Q: What does HSE06 give for the (11-20) surface of RuCo3 in P-6m2 (3.8 Å film)?
A: The calculated bandgap energy is 0.0 eV.

Task: estimate the MS-B86bl result for 2H AlCu3 martensite.
Answer: mean density of states in a window of roughly ±0.4 eV centred on E_F 0.307 states/eV per atom

Q: What does N12 give for the PtIr5(110) surface in No. 123 (7.7 Å thick film) (remark: doubtful)?
A: The mean density of states in a window of roughly ±0.2 eV centred on E_F is 1.513 states/eV per atom.

Task: estimate the LDA result for Al9NbTi2 in No. 12.
Answer: mean density of states in a window of roughly ±0.4 eV centred on E_F 0.363 states/eV per atom

Task: estimate the MACE-MPA-0 (machine-learned potential) result for Ni5PtCoFe5 in No. 8.
Answer: transverse sound velocity v_t of the polycrystalline aggregate 2.903 km/s and Θ_D (elastic) 423.8 K

Q: What does MACE-MPA-0 (machine-learned potential) give for ordered Zr0.5Ti0.5PtSi in No. 26?
A: The lowest ω_opt(Γ) (< 0 if imaginary) is 81.61 1/cm.

Q: What does r²SCAN give for a substitutional arsenic impurity at the nitrogen site (next to 3 Be and 1 P) in Be2PN3 in No. 36 (1 out of 18) (remark: doubtful: the cell isn't fully relaxed)?
A: The energy of substitution is 6.7 eV.

Q: What does HISS give for the AlAg2(010) surface in No. 8 (8.7 Å thick film) (remark: doubtful)?
A: The mean density of states in a window of roughly ±0.2 eV centred on E_F is 0.252 states/eV per atom.

Task: estimate the HSE06 result for a substitutional chlorine impurity at the sulfur site (site 1 of 2) in ordered AgAlS1.5Te0.5 in No. 5 (1 out of 12).
Answer: calculated widest band gap in the vicinity of the Fermi level 2.170 eV and calculated gap between the highest occupied and lowest unoccupied levels 0.000 eV

Q: What does HSE12s give for the Al12Ni(001) surface in No. 204 (7.5 Å thick film) (remark: doubtful: it includes the strain energy of another functional's geometry)?
A: The surface formation energy is 1.0 J m-2.

Q: What does LDA give for the Pd2CaSb(001) surface in No. 62 (9.1 Å thick film)?
A: The mean density of states in a window of roughly ±0.2 eV centred on E_F is 0.446 states/eV per atom.

Q: What does LC-ωPBE give for a substitutional phosphorus impurity at the sulfur site in TlYSSe in No. 186 (1 out of 8) (remark: doubtful)?
A: The calculated widest band gap in the vicinity of the Fermi level is 4.456 eV, the net spin magnetisation per cell is 1 μB and the maximum site-projected spin moment is 0.554 μB.

Q: What does HSE06 give for the hexagonal lanthana(10-11) surface (11.8 Å thick film)?
A: The E_vac − E_VBM is 2.8 eV.

Task: estimate the LDA result for a substitutional fluorine impurity at the sulfur site (next to 1 Mg, 1 Sc and 2 Ti) in TiScMgS4 in No. 74 (12.5% F-doped).
Answer: mean density of states in a window of roughly ±0.4 eV centred on E_F 0.530 states/eV per atom, spin polarisation in the vicinity of the Fermi level 31.97 %, net spin magnetisation per cell 2.412 μB and maximum site-projected spin moment 1.139 μB

Q: What does r²SCAN give for In substituting for Ta (site 1 of 2) in 4Hb-TaSe2 in P63/mmc (1 in 16) (remark: doubtful: it includes the strain energy of another functional's geometry)?
A: The energy of substitution is 1.9 eV.

Task: estimate the HSE06 result for the Hf2YN3(11-20) surface in No. 164 (4.9 Å thick film) (remark: doubtful: it includes the strain energy of another functional's geometry).
Answer: surface formation energy 2.9 J m-2

Q: What does PBEsol give for the (100) surface of Au3Ag2Sn2 in C2/m (9.9 Å film)?
A: The nearest-neighbor distance averaged over all atoms is 2.763 Å, the slab thickness between the outermost nuclei is 8.744 Å and the smallest interatomic separation is 2.725 Å.

Q: What does r²SCAN+D3(BJ) give for a sheet of NbMoSe3Te in Pmn21 (2 layers) (remark: doubtful)?
A: The work function φ is 5.6 eV.

Q: What does r²SCAN give for Co4Cr3Mn5Ge4 in No. 215?
A: The mean density of states in a window of roughly ±0.4 eV centred on E_F is 0.701 states/eV per atom, the spin polarisation in the vicinity of the Fermi level is -14.77 % and the maximum site-projected spin moment is 3.301 μB.

Q: What does PBEsol give for a substitutional gold impurity at the palladium site (6-fold site) in AlPdLu in No. 157 (1 out of 9)?
A: The mean density of states in a window of roughly ±0.4 eV centred on E_F is 0.603 states/eV per atom.

Q: What does r²SCAN give for Al2Sr3Ge4 in No. 12?
A: The formation energy from the elements is -0.6 eV atom⁻¹.

Task: estimate the HSE06 result for LaY2ScO6 in Cm.
Answer: V/N 14 Å^3/atom

Task: estimate the r²SCAN+rVV10 result for ordered Sc0.25In0.25Al0.5N in No. 12.
Answer: CBM effective mass 0.60 m0

Q: What does r²SCAN give for the (100) surface of NiCu2Al in I-4m2 (9.1 Å film)?
A: The work function φ is 4.6 eV.

Task: estimate the r²SCAN result for Pd substituting for Au (next to 3 Au) in Ba2Au3Ge in Pmm2 (4.17% Pd).
Answer: cell parameter a 4.418 Å, b-axis lattice constant 4.700 Å, c-axis lattice parameter 8.103 Å, mean dopant-site bond length (CN = 3) 2.779 Å and relative change in volume per atom -0.379 %

Q: What does PBEsol give for a substitutional silicon impurity at the gallium site in Ga2La5 in No. 15 (1 out of 8)?
A: The mean density of states in a window of roughly ±0.4 eV centred on E_F is 1.155 states/eV per atom.

Task: estimate the PBEsol result for the (010) surface of Sc3AsTe2 in C2/c (18.0 Å film).
Answer: mean density of states in a window of roughly ±0.2 eV centred on E_F 0.671 states/eV per atom

Task: estimate the PBEsol result for P substituting for O (site 3 of 3) in Ba4AgAuO6 in Cmcm (1 in 12).
Answer: energy of substitution 4.3 eV

Q: What does HSE06+D3 give for a two-dimensional crystal of diindium pentatelluride in No. 12 (thickness of 3 layers)?
A: The nearest-neighbor distance averaged over all atoms is 2.803 Å, the vertical distance between the top and bottom atoms is 17.80 Å and the average layer-to-layer distance is 6.882 Å.

Q: What does vdW-DF-C09 give for a substitutional platinum impurity at the iridium site (site 2 of 2) in IrMg3O6 in No. 148 (1 out of 4) (remark: not the ground state)?
A: The net spin magnetisation per cell is 4.922 μB and the maximum site-projected spin moment is 1.076 μB.

Q: What does r²SCAN give for a neutral sulfur monovacancy in Ni3SnS2Se2 in No. 5 (32-atom supercell) (remark: doubtful: the result may have an error that comes from the set-up or the analysis)?
A: The average nearest-neighbor outward relaxation at the defect site is 0.129 Å.

Task: estimate the r²SCAN result for the (100) surface of YPd3Au4 in I4/mmm (8.1 Å film).
Answer: work function φ 4.5 eV